Calculated properties

Crystal	Space group	Case	Functional	Remark	Result
PbSiC2	P3m1, no. 156	-3% biaxial strain in the (0001) plane, other dimensions held	HSE06@PBE	-	theoretical smallest valence-to-conduction band gap at the same k-point 1.263 eV
Sn3S4Se2	-	sheet, +1.5% biaxial strain in its plane	GLLB-SC	-	reciprocal of the direction-averaged inverse hole effective mass 0.526 mₑ
Al5Co3	Im-3m, no. 229	-	MACE-MPA-0 (machine-learned potential)	-	lowest ω_opt(Γ) (< 0 if imaginary) -114.6 cm^-1
WSeTe	P63mc, no. 186	-	r2SCAN	doubtful: it includes the strain energy of another functional's geometry	enthalpy of formation -0.31 eV per atom